DFT results

| crystal | symmetry | case | method | d(Ga–As) of the most stretched bond at shear strain γ = 35% [Å] |
|---|---|---|---|---|
| GaAs | F-43m | in shear on (110) along [001], other stresses relaxed | r²SCAN | 2.907 |